Simulation summary

Within HSE06 on r2SCAN geometries, amorphous Si₄O₅N₂ with one added Al atom (charge 0, mean over cells) (remark: not checked against measurements; a learned potential made the glass; charge or spin leaves the guest in some cells; a lower path may be missing) is found to have a migration energy barrier to a distance of 10 Å, referenced to the lowest site of 3.21 eV.
Within LAK on r2SCAN geometries, a Ga atom (neighbours O at 1.84, 1.86 and 1.93 Å; H at 1.58 Å; nearest metal In at 2.90 Å; 1.58 Å from the defect) at an O vacancy with one H 6.0 Å away (charge -1; as H on metal; the missing O was bonded to 1 In and 2 Ga; the metals nearest to the vacant site are In at 2.0 Å, Zn at 2.3 Å, Ga at 2.5 Å, Ga at 3.0 Å and In at 3.1 Å) in amorphous In-Ga-Zn oxide (In:Ga:Zn = 2:3:1) (remark: such values missed their lab check; a learned potential made the glass; it may ionize in a larger cell; metals trap two of the electrons, and in HSE06 such forms are almost never as stable as charge +1; the sign means little, as η is near 1) is found to have a ⁷¹Ga QCC (C_Q) of -20.8 MHz and a quadrupolar asymmetry of 0.91.
Within r2SCAN+rVV10, the etch step CF3I(g) → CF3 (on 1 O and 1 Zr) + I (on 2 Zr), with the surface's O-Zr formed (CF3I breaking its C-I bond) on clean m-ZrO₂(001) (1.07 nm² cell) (remark: not checked against measurements; the surface is metastable, as it has a lower form) is found to have a ΔE‡ relative to the adsorbed state of 1.65 eV, an E_TS − E_separated reactants of 0.91 eV, an E_b,rev of 3.72 eV and an overall barrier (largest rise from any state to a later one) of 1.65 eV.
Within RPBE ΔSCF on r2SCAN+rVV10 geometries, a surface N atom (bonded to 5 Ti, and to Mo of the adsorbate; level with the adsorbate-free surface's top heavy atom) beside intact adsorbed MoOCl4 on bare (100) face of TiN (coverage 0.86 per nm²) (remark: its lab check passed, but had no case like this; partly dissociated, with a bond stretched by over 18%; may be in another magnetic state) is found to have a N 1s binding energy (referenced to the Fermi level, calibrated to one measured line) of 397.16 eV and a N 1s binding energy shift relative to the substrate peak of -0.06 eV.
A surface O atom (bonded to 2 Al, and to Ta of the adsorbate; accepting an H bond from O; level with the adsorbate-free surface's top heavy atom) beside the adsorbed product of the step O-H* + Ta(NtBu)(NEt2)3 → O-Ta(NtBu)(NEt2)2* + HNEt2 on surface-hydroxylated (0001) α-Al₂O₃ (areal density of bridging OH = 15.3 nm⁻²) (coverage 0.73 per nm²) was studied in HSE06 ΔSCF on r2SCAN+rVV10 geometries (remark: its lab check passed, but had no case like this; the product may have lower forms), where its O 1s BE (vs. E_vac of the adsorbate-free surface, one-point calibration to experiment) equals 533.57 eV and its O 1s binding energy shift relative to the substrate peak equals -0.58 eV.
Within rev-vdW-DF2, the band of the symmetric N-H stretch of weakly hydrogen-bonded NH2 bonded to Si (6 modes per cell) at the reacting site before the step N-H* + HfBr4 → N-HfBr3* + HBr on β-Si3N4(0001) with 6.0 NH2 and 6.0 NH per nm² (1.5 nm² cell) (remark: such values missed their lab check in r2SCAN+rVV10) is found to have an intensity-weighted average harmonic wavenumber of 3392 cm⁻¹.
Within rev-vdW-DF2//r2SCAN+rVV10, the reaction 1/2 F2(g) → F(surface) on clean Nb(110) surface after uptake of 19.6 F atoms/nm² (0.92 nm² cell) (remark: r2SCAN+rVV10 missed its lab check; a rebuilt layer, which a real surface needn't reach) is found to have an average ΔE of reaction over the coverage range from zero to the present coverage of -4.33 eV and a mean energy change of the reaction on going from 13.0 nm⁻² to this coverage of -3.49 eV.
Within HISS, Si on C's site in 3C-SiC (space group F-43m) (net spin 1 μB at charge +1 and 0 μB at charge 0) (remark: such barriers missed their lab check, and real ones can be far lower) is found to have a classical thermal barrier for electron capture from the 1D configuration-coordinate model, starting charge state +1 of 1.50 eV, a Marcus electron-capture barrier, q = +1 of 1.98 eV and a Marcus-theory energy barrier to hole capture, initial charge 0 of 0.00 eV.